Formula, Symmetry, Case, Theory, Remark, Result
Ir6Al2B, -, "(111) film, about 9 Å thick (on the ordered crystal's own axes), with Cd for the outermost Al", HSEsol, -, theoretical energy band gap 0.00 eV
Ba₃Sc₂Bi₄, "C2/m, monoclinic", "neutral missing Ba atom (3-fold site), 27-atom cell, from the pure elements", WC, doubtful: it includes the strain energy of another functional's geometry, defect formation energy 3.96 eV